We ran scalar-relativistic r2SCAN on the isolated neutral Ga–Sb diatomic system (lowest electronic state found, positive if the Sb end is positive) and found that its electric dipole moment at an internuclear distance of 0.3 Å is -0.63 D, its electric dipole moment at an internuclear distance of 0.35 Å is -0.94 D, its electric dipole moment at an internuclear distance of 0.4 Å is -1.88 D, its electric dipole moment at an internuclear distance of 0.45 Å is 0.62 D, its electric dipole moment at an internuclear distance of 0.5 Å is -1.42 D and its electric dipole moment at an internuclear distance of 0.6 Å is -2.70 D. We ran scalar-relativistic r2SCAN on the isolated neutral Be–Ag diatomic system (lowest electronic state found, spin-unrestricted) and found that its mean-square total spin ⟨S²⟩ at a distance of 0.4 Å is 0.76, its mean-square total spin ⟨S²⟩ at a distance of 0.45 Å is 0.76, its mean-square total spin ⟨S²⟩ at a distance of 0.5 Å is 0.76, its mean-square total spin ⟨S²⟩ at a distance of 0.6 Å is 0.76, its mean-square total spin ⟨S²⟩ at a distance of 0.7 Å is 0.77 and its mean-square total spin ⟨S²⟩ at a distance of 0.8 Å is 0.75. We ran r2SCAN-D4//PBE0-D3(BJ) on the gas-phase reaction ZnMe(NMe2) → ZnMe + NMe2 (remark: not checked against measurements) and found that its DH_298 (bond dissociation enthalpy) is 268.3 kJ mol⁻¹. When interfacial C in the Rh(111)/Ta-TaN(0001) coincidence interface (Ta-terminated TaN, WC structure type) (most stable site, one solute atom per 1.00 nm², matched at 16:13 surface cells, rotated by 13.9°, TaN strained by 1.5% and 1.5%) is calculated with r2SCAN (remark: an idealized interface, with no sites tried inside the TaN), the nearest Rh neighbor distance of the C solute is 2.01 Å, the nearest Ta neighbor distance of the C solute is 2.20 Å, the net atomic charge of the C solute (Bader) is -1.23 e and the site volume of the C solute from Voronoi tessellation is 10.0 Å³. We ran transition-state theory on r2SCAN+rVV10 on bis(2,4-dimethylpentadienyl)ruthenium adsorbed on a full inhibitor layer of acetic acid (bound by AcOH + NH2* → C2H3O2* + NH3; 4.3 per nm²), less one molecule per cell, on a-Si<sub>3</sub>N<sub>4</sub> slab terminated by NH<sub>2</sub> (4.3 nm⁻²) and NH (4.3 nm⁻²) (1.16 nm² cell) (remark: not checked against measurements; one patch of a glass that a learned potential made; the slab has a lower form; with estimated vibrations) and found that its Arrhenius E<sub>a</sub> for molecular desorption at 250 °C is 0.78 eV, its log₁₀ of the Arrhenius prefactor for desorption of the intact molecule, in s⁻¹, at 250 °C is 18.9, its log10 of the molecular desorption rate constant in s⁻¹ at 150 °C is 9.7, its log10 of the molecular desorption rate constant in s⁻¹ at 250 °C is 11.5 and its log10 of the molecular desorption rate constant in s⁻¹ at 350 °C is 12.7. When the aqueous-phase attack of the OH⁻ ion that cleaves the Si–N bond of Si(NHSiH<sub>3</sub>)F<sub>2</sub>-NHSiH<sub>3</sub> (a cluster representing silicon nitride) (3 further explicit waters, etchant at 1 mol/L, an alternative to the lowest path found, associative path) is calculated with ωB97M-V/C-PCM//B3LYP-D4 (remark: this method missed its lab check; ωB97M-V's Si-N barriers are far below those from measured etch rates), the effective activation Gibbs energy at 25 °C (maximum rise above the lowest preceding minimum, reactants included) is 54.2 kJ mol⁻¹. When gaseous PH(OH) (name: hydrido(hydroxo)phosphorus) is calculated with CCSD(T)//ωB97X-D3(BJ) (remark: not checked against measurements), the vertical IE is 8.43 eV, the adiabatic IP is 8.29 eV, the vertical electron affinity is 0.41 eV, the adiabatic electron affinity (EA_a) is 0.74 eV and the VDE (anion) is 1.02 eV. We ran optB88-vdW//rev-vdW-DF2 on Al-terminated RuAl(100) with an adlayer of H atoms (1.07 nm² cell) (remark: not checked against measurements) and found that its average formation energy per adsorbate at a coverage of 0.9 nm⁻², relative to gas-phase H<sub>2</sub> is -0.25 eV, its average formation energy per adsorbate at a coverage of 13.0 nm⁻², relative to gas-phase H<sub>2</sub> is -0.20 eV, its average formation energy per adsorbate at a coverage of 16.7 nm⁻², relative to gas-phase H<sub>2</sub> is -0.21 eV, its average formation energy per adsorbate at a coverage of 20.5 nm⁻², relative to gas-phase H<sub>2</sub> is -0.21 eV, its average formation energy per adsorbate at a coverage of 22.3 nm⁻², relative to gas-phase H<sub>2</sub> is -0.21 eV and its average formation energy per adsorbate at a coverage of 23.3 nm⁻², relative to gas-phase H<sub>2</sub> is -0.18 eV. When inward migration of atomic boron at the (111) surface of copper (2.0 B atoms/nm², from its most stable site up to 2.15 Å deep to that 2.15 to 4.3 Å deep) is calculated with r2SCAN+rVV10 on rescaled rev-vdW-DF2 geometries (remark: not checked against measurements), the overall activation barrier E<sub>a</sub> (not ZPE-corrected) is 1.41 eV. We ran HSE06 on an O vacancy near the interface of amorphous HfO2 on amorphous Al2O3 (1.7 Å into the amorphous HfO2 from interface 2, at a site bonded to 1 Al + 2 Hf) (remark: one site in one model; includes a wider rearrangement of the stack; the carrier is trapped on other atoms nearby; not converged with the cell's size; a lower structure may be missing; this method missed its lab check) and found that its disproportionation energy U_eff for 2 D^q → D^(q+1) + D^(q−1), q = +1 is 0.66 eV. We ran RPBE//rev-vdW-DF2 on MoF<sub>3</sub>(ads) on Mo(110) (remark: the same calculation in rev-vdW-DF2 missed its lab check on binding energies; some starts fell apart, so it may be short-lived) and found that its free energy of adsorption with harmonic vibrational contributions at 200 °C and 10 Pa is -1.63 eV, its free energy of adsorption with harmonic vibrational contributions at 300 °C and 10 Pa is -1.34 eV and its free energy of adsorption with harmonic vibrational contributions at 400 °C and 10 Pa is -1.06 eV. In experiments on Mg (P63/mmc), a = 3.209, c = 5.213 Å (hcp, 293 K). When hcp Mg (P63/mmc) is calculated with RPBE, the unit-cell parameter a is 3.2295 Å and the unit-cell parameter c is 5.2454 Å. When an O atom (bonded to 4 In; 3.13 Å from the defect) at an O vacancy holding two H (charge 0; as two H on metals; the missing O was bonded to 4 In; nearest metals In at 2.0 Å, In at 2.1 Å, In at 2.9 Å, In at 3.2 Å and In at 3.6 Å) in a-In<sub>2</sub>O<sub>3</sub> is calculated with HSE06 on r2SCAN geometries (remark: such values missed their lab check; a learned potential made the glass; the structure isn't a minimum in HSE06; the sign means little, as η is near 1), the ¹⁷O quadrupolar coupling constant C_Q is -2.28 MHz. We ran B2GP-PLYP-D3(BJ)//ωB97X-D3(BJ) on the dissociation of PCl<sub>2</sub> into PCl and Cl in the gas phase (remark: not checked against measurements) and found that its 0 K bond dissociation energy is 3.24 eV. When gaseous Hf(OMe)4 (name: tetramethoxohafnium) is calculated with ωB97M-V//ωB97X-D3(BJ), the E(cation, optimized) − E(cation, neutral geometry) is -0.53 eV. We ran r2SCAN ΔSCF on an In atom (neighbours O at 2.01, 2.10, 2.16, 2.32 and 2.45 Å; nearest metal In at 3.08 Å) in amorphous In-Ga-Zn oxide (In:Ga:Zn = 2:1:1) (defect-free, quenched sample 3) (remark: not checked against measurements; a learned potential made the glass) and found that its core-electron binding energy shift ΔCEBE of In 3d from the In mean in the defect-free film is 0.73 eV. When the elementary step CH<sub>2</sub>N* + * → HCN* + H* on tetragonal WSi<sub>2</sub>(112) with Si termination is calculated with optB88-vdW//rev-vdW-DF2 (remark: not checked against measurements; the surface itself rearranges), the ΔE<sub>rxn</sub> (species adsorbed separately) is 0.23 eV. We ran HSE06 on a F–Al defect pair (F<sub>i</sub>–Al<sub>Hf</sub>) in monoclinic HfO<sub>2</sub> (charge -1, spin 1/2, about C1 symmetry, nucleus: Hf with 8 O at 2.04 to 2.33 Å, 2.22 Å from the atom with the most spin) (remark: this charge is never the stable one; the isotropic part lacks core polarization) and found that its hafnium-177 hyperfine interaction tensor eigenvalue closest to zero is -20.9 MHz, its principal component of A(¹⁷⁷Hf) with the second-largest magnitude is -21.7 MHz and its largest-magnitude principal value of the ¹⁷⁷Hf hyperfine tensor is -23.0 MHz. When thermal ALD of IrAl on Al/Ir-terminated IrAl(110) using IrCl(CO)<sub>3</sub>, AlI<sub>3</sub> and H<sub>2</sub> in sequence (doses: 10 Pa for 2 s then 100 Pa for 10 s then 100 Pa for 10 s, with 5 s purges) is calculated with a mean-field microkinetic model on r2SCAN+rVV10//rev-vdW-DF2 (worse than guessing on published processes) (remark: this model missed its lab check; growth from the precursor alone may be false; the model has no sink for the precursor's carbon, so any that stays limits growth; saturation is unsure, as dense layers rebuild the surface; unlimited, CVD-like growth from an endless supply of gas; the amount may depend on the film's assumed reach), the net areal density of Al atoms added per cycle at 300 °C is 39 atoms/nm², the net areal density of Ir atoms added per cycle at 300 °C is 39 atoms/nm², the net areal density of Al atoms added per cycle at 400 °C is 160 atoms/nm² and the net areal density of Ir atoms added per cycle at 400 °C is 160 atoms/nm². We ran PBEsol + Landauer transport on the extrinsic stacking fault on (1 1 1) with displacement vector 1/6[1 1 -2] on each of two planes in fcc Rh (remark: the same calculation in r2SCAN missed its lab check) and found that its AR is 0.0710 fΩ m², its mean electron reflection probability is 13.5 % and its G/A (Landauer) is 1.903 ×10¹⁵ S/m². We ran transition-state theory on ωB97M-V//r2SCAN+rVV10 with a CCSD(T) cluster correction on the reaction O-AlEt2* + H2O → O-AlEt(OH)* + C2H6 (co-reactant's ligand exchange; following O-H* + AlEt3 → O-AlEt2* + C2H6; the grafted Al is bonded to one O and one OH of the surface) on low-cristobalite SiO<sub>2</sub>(101) with 4.9 single silanol groups per square nanometre (1.63 nm² cell) (remark: r2SCAN+rVV10 missed its lab check on barriers) and found that its log10 of the rate coefficient in s⁻¹ for crossing the barrier out of the adsorbed state at 400 °C is 5.9. When Br substituting for one Al atom at a depth of 1.1 Å in Al-terminated Al<sub>3</sub>Ta(110) (Br relaxes off the site) is calculated with RPBE on rescaled rev-vdW-DF2 geometries (remark: the same calculation in rev-vdW-DF2 missed its lab check on pure metals; metastable, as the impurity lies lower away from the site), the energy to replace one aluminum atom with bromine, referred to gaseous HBr less half a molecule of H<sub>2</sub> and to solid aluminum is 2.30 eV and the segregation energy E<sub>seg</sub> with respect to the same type of site at a depth of 4.0 Å (negative if this site is favoured) is -2.19 eV. We ran binary-encounter-Bethe (BEB) theory on Hartree-Fock orbitals with an ωB97M-V threshold on gaseous RuMe(CO) (name: carbonyl(methyl)ruthenium) (remark: not checked against measurements; Hartree-Fock's electronic state may differ from DFT's) and found that its maximum total electron-impact ionization cross section is 12.0 Å² and its electron kinetic energy at the ionisation cross-section peak (E<sub>peak</sub>) is 78 eV. When wurtzite GaN alloyed with Sc at 41.7% of the cation sites ((0001) film at 0% biaxial strain, one quasi-random Ga28Sc20N48 cell, single domain) is calculated with r2SCAN (remark: not checked against measurements), the elastic stiffness C<sub>11</sub> is 273 GPa, the elastic stiffness C<sub>12</sub> is 138 GPa, the elastic stiffness C<sub>13</sub> is 125 GPa, the elastic stiffness C<sub>33</sub> is 205 GPa and the elastic stiffness C<sub>44</sub> is 76 GPa.